First-principles data

Compound; Case; Theory; Remark; Result
polar orthorhombic (Pca21) Hf0.5Zr0.5O2 with Mg on 3.12% of the cation sites and compensating vacancies on 1.56% of the O sites; clamped to the polar phase's (111) plane at +3% biaxial strain, in its own lowest orientation, one quasi-random Zr16Hf15MgO63 cell; r²SCAN+rVV10; -; "effective coordination number of Mg 5.2; mean bond length of Mg 2.121 Å; effective coordination number of Hf 6.5; mean bond length of Hf 2.138 Å; effective coordination number of Zr 6.4; mean bond length of Zr 2.151 Å"
Mg-doped antipolar orthorhombic Pbca HfO2 with 3.12% Mg on the cation sites and 1.56% charge-compensating O vacancies on the O sites; polar-phase (001) in-plane lattice, ε_∥ = -3%, this phase in its lowest-energy epitaxial orientation, single quasirandom Hf31MgO63 supercell; r²SCAN+rVV10; -; "effective coordination number of Mg 5.8; mean bond length of Mg 2.118 Å; effective coordination number of Hf 6.7; mean bond length of Hf 2.122 Å; effective coordination number of O 3.4; mean bond length of O 2.120 Å"
zinc blende ZnO with Mg on 75% of the cation sites; stress-free, one quasi-random Mg36Zn12O48 cell; r²SCAN+rVV10; -; "effective coordination number of Mg 4.0; mean bond length of Mg 1.967 Å; effective coordination number of Zn 4.0; mean bond length of Zn 1.978 Å; effective coordination number of O 4.0; mean bond length of O 1.969 Å"
Mg-doped antipolar orthorhombic Pbca ZrO2 with 3.12% Mg on the cation sites and 1.56% charge-compensating O vacancies on the O sites; unstressed, disorder represented by a single Zr31MgO63 quasirandom cell; r²SCAN+rVV10; -; "effective coordination number of Mg 5.8; mean bond length of Mg 2.131 Å; effective coordination number of Zr 6.7; mean bond length of Zr 2.146 Å; effective coordination number of O 3.4; mean bond length of O 2.144 Å"
wurtzite Al0.67Sc0.33N with Mg on 8.33% of the cation sites and Si on 8.33% of the cation sites; stress-free, one quasi-random Al24Sc16Si4Mg4N48 cell; r²SCAN+rVV10; -; "effective coordination number of Mg 4.0; mean bond length of Mg 2.062 Å; effective coordination number of N 3.6; mean bond length of N 1.934 Å"
O-deficient, Mg-doped monoclinic ZrO2 (P21/c), 3.12% of cation sites holding Mg and 1.56% of O sites empty for charge neutrality; polar-phase (001) in-plane lattice, ε_∥ = +2%, this phase in its lowest-energy epitaxial orientation, single quasirandom Zr31MgO63 supercell; r²SCAN+rVV10; -; "effective coordination number of Mg 5.7; mean bond length of Mg 2.114 Å; effective coordination number of Zr 6.6; mean bond length of Zr 2.137 Å; effective coordination number of O 3.4; mean bond length of O 2.138 Å"
Mg-alloyed CaTiO3 perovskite with 1 Mg on the Ca sublattice per 8 formula units; stress-free, space group Pm; r²SCAN+rVV10; not checked against measurements; "effective coordination number of Mg 4.1; largest displacement of Mg from its ideal site 0.11 Å; mean bond length of Ti 1.950 Å; shortest bond of Ti 1.875 Å; effective coordination number of Ti 5.9; largest displacement of Ti from its ideal site 0.11 Å"